First-principles data

1. Sr5InGe2 in I4/mcm, No. 140, (112) face, outermost layer a half-occupied layer of Sr, subsurface Sr: DFT-r2SCAN direction-averaged surface stress (tensile positive) 0.4 N/m
2. L12 CrPt3 in Pm-3m, No. 221, (111) face, outermost layer CrPt3, subsurface CrPt3: DFT-r2SCAN direction-averaged surface stress (tensile positive) 3.2 N/m
3. EuRu2Si2 in I4/mmm, No. 139, (103) face, outermost layer Ru, subsurface Si: DFT-r2SCAN direction-averaged surface stress (tensile positive) 1.0 N/m
4. ordered MgSnAs1.5P0.5 in C2, No. 5, (001) face, outermost layer a half-occupied layer of As, subsurface Mg: r²SCAN+rVV10 direction-averaged surface stress (tensile positive) 2.1 N/m
5. SrZrN2 in R-3m, No. 166, (10-17) face, outermost layer a half-occupied layer of Sr, subsurface N: DFT-r2SCAN direction-averaged surface stress (tensile positive) 1.0 N/m
6. Ba3Zn2P4 in C2/m, No. 12, (20-1) face, outermost layer a half-occupied layer of Ba, subsurface P: r²SCAN+rVV10 direction-averaged surface stress (tensile positive) 0.5 N/m
7. Y3PTe2 in C2/m, No. 12, (131) face, outermost layer Y, subsurface YPTe2: r²SCAN+rVV10 direction-averaged surface stress (tensile positive) 1.4 N/m
8. Sr3Ru4Ga4 in I-43m, (100) surface, ending in 2 Ga over 2 Ru: DFT-r2SCAN direction-averaged surface stress (tensile positive) -0.6 N/m
9. cubic perovskite SrNbO3, (110) face, outermost layer a half-occupied layer of O, subsurface SrNbO: DFT-r2SCAN direction-averaged surface stress (tensile positive) 1.4 N/m
10. Hf2GaSb3 in P-4m2, No. 115, (100) face, outermost layer a half-occupied layer of HfGaSb, subsurface HfSb2: DFT-r2SCAN direction-averaged surface stress (tensile positive) 0.5 N/m
11. Sr3Al2Ge4 in C2/m, No. 12, (001) face, outermost layer Ge, subsurface Al: DFT-r2SCAN direction-averaged surface stress (tensile positive) 0.8 N/m
12. alpha-V5As3, (100) face, outermost layer V, subsurface As: DFT-r2SCAN direction-averaged surface stress (tensile positive) 2.0 N/m
13. Co3ZnGa2 in P4/mmm, (110) surface, ending in Co3ZnGa2 over Co3ZnGa2: DFT-r2SCAN direction-averaged surface stress (tensile positive) 2.0 N/m
14. ReFeP in Pnma, No. 62, (001) face, outermost layer Re, subsurface P: DFT-r2SCAN direction-averaged surface stress (tensile positive) 2.2 N/m
15. TaRuP in Pnma, (100) surface, ending in P over Ru: DFT-r2SCAN direction-averaged surface stress (tensile positive) 1.4 N/m
16. Nb4FeSi in P4/mcc, No. 124, (101) face, outermost layer 2 Nb, subsurface FeSi: DFT-r2SCAN direction-averaged surface stress (tensile positive) 1.9 N/m
17. VWO4 in Cmmm, No. 65, (100) face, outermost layer O, subsurface VWO2: DFT-r2SCAN direction-averaged surface stress (tensile positive) 2.3 N/m
18. FeB-type YPt in Pnma, No. 62, (001) face, outermost layer YPt, subsurface YPt: DFT-r2SCAN direction-averaged surface stress (tensile positive) 1.6 N/m
19. TeSeO in P2_1/m, No. 11, (10-1) face, outermost layer Te, subsurface O: r²SCAN+rVV10 direction-averaged surface stress (tensile positive) -0.1 N/m
20. double perovskite Sr2NiReO6, (101) face, outermost layer a half-occupied layer of Ni, subsurface O: DFT-r2SCAN direction-averaged surface stress (tensile positive) -1.5 N/m
21. Sc6S5 in C2/m, No. 12, (131) face, outermost layer Sc6S5, subsurface Sc6S5: DFT-r2SCAN direction-averaged surface stress (tensile positive) 1.9 N/m
22. CaCuP2O7 in P2_1/c, No. 14, (100) face, outermost layer Ca, subsurface O: DFT-r2SCAN direction-averaged surface stress (tensile positive) -0.8 N/m
23. Fe3AlC in R-3m, No. 166, (11-20) face, outermost layer a half-occupied layer of Fe, subsurface FeAlC: DFT-r2SCAN direction-averaged surface stress (tensile positive) 1.4 N/m
24. Li4Ba3Bi4 in Immm, No. 71, (121) face, outermost layer Li, subsurface Bi: r²SCAN+rVV10 direction-averaged surface stress (tensile positive) 0.2 N/m
25. ThRh4B4 in P4_2/nmc, No. 137, (101) face, outermost layer a half-occupied layer of Th2B2, subsurface Rh: DFT-r2SCAN direction-averaged surface stress (tensile positive) 3.4 N/m
26. ScNiGa2 in Cmcm, No. 63, (001) face, outermost layer Ga, subsurface ScNi: DFT-r2SCAN direction-averaged surface stress (tensile positive) 1.9 N/m
27. Sr4Cu2Fe3O8Se2 in I4/mmm, No. 139, (001) face, outermost layer a half-occupied layer of Cu, subsurface Se: DFT-r2SCAN direction-averaged surface stress (tensile positive) -0.5 N/m
28. CuInSe2 in P-4m2, No. 115, (001) face, outermost layer a half-occupied layer of Cu, subsurface Se: r²SCAN+rVV10 direction-averaged surface stress (tensile positive) 0.2 N/m
29. Sc3Ni4Si4 in Immm, No. 71, (121) face, outermost layer Ni, subsurface Si: DFT-r2SCAN direction-averaged surface stress (tensile positive) 0.4 N/m
30. MgPtSi in Pnma, No. 62, (101) face, outermost layer Mg2Si, subsurface Pt: DFT-r2SCAN direction-averaged surface stress (tensile positive) -0.2 N/m
31. Pd2In in Pnma, No. 62, (210) face, outermost layer PdIn, subsurface Pd: DFT-r2SCAN direction-averaged surface stress (tensile positive) 1.9 N/m
32. LiNb10O18 in P2_1/c, No. 14, (001) face, outermost layer a half-occupied layer of O, subsurface O, Nb, a half-occupied layer of O, Nb, 2 O, Nb, O, O, O, Nb, O, Nb, Li, Nb, O, Nb, O, O, O, Nb, 2 O, Nb and 2 O: DFT-r2SCAN direction-averaged surface stress (tensile positive) -1.3 N/m